Calculated properties

Rb<sub>2</sub>B<sub>10</sub>O<sub>14</sub>(OH)<sub>4</sub>·H<sub>2</sub>O in No. 2 was studied in r2SCAN, where its m*<sub>h</sub> (7° off [110]) equals 8.5 m0, its m*<sub>h</sub> (13° off [1−10]) equals 14 m0 and its hole effective mass at 13° from the c* axis equals 33 m0.